Calculated properties

Pt₃Au₆ZnHg₂ (space group Cmm2, no. 35), (100) plane strained biaxially by +1%
functional: GAM
density of states within about 0.4 eV of the Fermi level: 0.336 states/eV per atom
energy relative to the unstrained cell: 0.877 meV/atom
mean in-plane stress, positive in tension: 0.880 GPa

L12 Pt₃Ni
functional: HSEsol
density of states within about 0.4 eV of the Fermi level: 0.800 states/eV per atom
spin polarisation near the Fermi level: -39.68 %
largest spin moment on one atom: 1.262 μB

AuPdSn (space group Imm2)
functional: r2SCAN+SOC
density of states within about 0.4 eV of the Fermi level: 0.382 states/eV per atom

HfTiNbSe₆ (space group R3, no. 146)
functional: HSE06+D3(BJ)
density of states within about 0.4 eV of the Fermi level: 0.338 states/eV per atom
highest zone-centre vibration of the computed cell: 310.3 cm⁻¹
energy of mixing from Hf2NbSe6 and Ti2NbSe6 in the R-3 structure: 8.208 meV/atom

In5N2PSb2 (space group Imm2)
functional: PBEsol
density of states within about 0.4 eV of the Fermi level: 0.240 states/eV per atom
highest zone-centre vibration of the computed cell: 460.4 cm⁻¹

LuScAl₄S₈ (space group C2/m, no. 12)
functional: HISS
density of states within about 0.4 eV of the Fermi level: 0.229 states/eV per atom

CaNi4S4O4 (space group C2/m)
functional: PBEsol
density of states within about 0.4 eV of the Fermi level: 0.483 states/eV per atom
shear modulus (Hill average): 34.22 GPa
Young's modulus (Hill average): 91.99 GPa
highest zone-centre vibration of the computed cell: 668.8 cm⁻¹
Poisson's ratio (Hill average): 0.344
longitudinal speed of sound in a polycrystal: 5.638 km/s

ordered Zr₀.₅Ti₀.₅Cl₃ (space group Fm3̄m, no. 225)
functional: LDA
remark: not the ground state
density of states within about 0.4 eV of the Fermi level: 0.556 states/eV per atom
spin polarisation near the Fermi level: 43.71 %
largest spin moment on one atom: 0.960 μB

WReSe₃Te (space group P3m1, no. 156)
functional: optB86b-vdW
density of states within about 0.4 eV of the Fermi level: 0.489 states/eV per atom
spin polarisation near the Fermi level: 3.76 %
largest spin moment on one atom: 0.232 μB

VMoP₂ (space group Pmm2, no. 25), (3,3) superlattice
functional: OFR2
density of states within about 0.4 eV of the Fermi level: 0.511 states/eV per atom

SrCo₃O₄ (space group P4/mmm, no. 123)
functional: PBEsol+SOC
density of states within about 0.4 eV of the Fermi level: 1.034 states/eV per atom
largest spin moment on one atom: 1.638 μB
largest orbital moment on one atom, in size: 0.108 μB

Ge₅C (space group P6̄m2, no. 187)
functional: LDA
density of states within about 0.4 eV of the Fermi level: 0.144 states/eV per atom

Ti₂Bi₅Se₁₂ (space group C2/m, no. 12)
functional: PBEsol
density of states within about 0.4 eV of the Fermi level: 0.344 states/eV per atom
shear modulus (Hill average): 15.81 GPa
Young's modulus (Hill average): 42.37 GPa
Poisson's ratio (Hill average): 0.340
longitudinal speed of sound in a polycrystal: 3.077 km/s
transverse speed of sound in a polycrystal: 1.516 km/s

CaIn₄Bi₂ (space group C2/m, no. 12)
functional: BLYP
density of states within about 0.4 eV of the Fermi level: 0.487 states/eV per atom

Sc₆As₂PS₃ (space group C2/m, no. 12)
functional: r2SCAN-L
density of states within about 0.4 eV of the Fermi level: 0.414 states/eV per atom
energy of mixing from Sc2AsS and Sc2PS in the R-3m structure: 1.417 meV/atom

TaCoNi₂ (space group Fmmm, no. 69)
functional: HSE12s
remark: doubtful: a missing or small moment may come from starting with too little spin, or none
density of states within about 0.4 eV of the Fermi level: 0.411 states/eV per atom

ordered PbGe₀.₅Si₀.₅ (space group I2₁2₁2₁, no. 24)
functional: MS1
density of states within about 0.4 eV of the Fermi level: 0.182 states/eV per atom

Nb2Pt3Zn (space group P4/mmm)
functional: AM05
density of states within about 0.4 eV of the Fermi level: 0.485 states/eV per atom

Ti₅VAl₂C₄ (space group P3m1, no. 156)
functional: HSE12s
density of states within about 0.4 eV of the Fermi level: 0.270 states/eV per atom

Au₄In₂Sn₃BiSb₂ (space group I4̄2m, no. 121)
functional: LDA
density of states within about 0.4 eV of the Fermi level: 0.443 states/eV per atom

La₃ScS₄ (space group Pm3̄m, no. 221)
functional: HSE06
density of states within about 0.4 eV of the Fermi level: 0.496 states/eV per atom
shear modulus (Hill average): 42.12 GPa
Young's modulus (Hill average): 109.1 GPa
highest zone-centre vibration of the computed cell: 290.5 cm⁻¹
energy of mixing from ScS and LaS in the Fm-3m structure: 120.5 meV/atom
Poisson's ratio (Hill average): 0.295

HfMoSi4C6 (space group Pmm2)
functional: LDA
density of states within about 0.4 eV of the Fermi level: 0.189 states/eV per atom

Sc6Zn2AlIn3 (space group I4mm)
functional: PBEsol
density of states within about 0.4 eV of the Fermi level: 0.656 states/eV per atom
shear modulus (Hill average): 42.09 GPa
Young's modulus (Hill average): 107.1 GPa
highest zone-centre vibration of the computed cell: 282.4 cm⁻¹
energy of mixing from Sc3ZnAl2 and Sc3ZnIn2 in the P4/mmm structure: 6.889 meV/atom
Poisson's ratio (Hill average): 0.272

ordered TaMo₀.₅W₀.₅S₄ (space group P1, no. 1)
functional: r2SCAN+D3(BJ)
remark: doubtful: the cells may differ in a second way, such as a distortion that only some of them made, so their differences needn't come from the stated change
density of states within about 0.4 eV of the Fermi level: 0.395 states/eV per atom
highest zone-centre vibration of the computed cell: 412.3 cm⁻¹
energy of mixing from TaWS4 and TaMoS4 in the Cm structure: -1.619 meV/atom